Pd4Cd3 (space group R-3) / PBEsol (remark: without LO-TO splitting) / highest optical phonon frequency at Γ 187 cm-1
Na3Sr3Sb2Bi (space group P-62m) / optB88-vdW / m_e* 0.09 m0
Ti3MoRu3Co (space group P4mm), under biaxial strain of +1% in the (100) plane / CHGNet 0.3.0 (machine-learned potential) / cell volume per atom 14.4 Å³/atom
Mg3Al2SiO8 (space group Cm), under biaxial strain of +0.5% in the (010) plane / r2SCAN / a 16.71 Å / cell parameter along the b axis 3.003 Å / c 5.573 Å / mass per unit volume 3.376 g/cm^3 / nearest-neighbor distance averaged over all atoms 1.842 Å / d_min(Mg–first shell) 1.884 Å